formula & system & functional & remark & core-level Ge 3d5/2 binding energy (from the vacuum level of the adsorbate-free surface, calibrated to one measured line) [eV] & core-level Ge 3d5/2 binding-energy shift (relative to the substrate's own line) [eV] \\
\hline
bare Ge(100), with buckled dimers (p(2×2)) & surface Ge atom (bonded to 4 Ge, and to Ti of the adsorbate; 1.7 Å below the adsorbate-free surface's top heavy atom) beside the adsorbed product of the step TiCl4 → TiCl3* + Cl*, coverage 0.78 per nm² & PBEsol ΔSCF on r²SCAN+rVV10 geometries & its lab check passed, but had no case like this; a 3p hole stands in for the 3d one; the product may have lower forms & 33.81 & -0.01 \\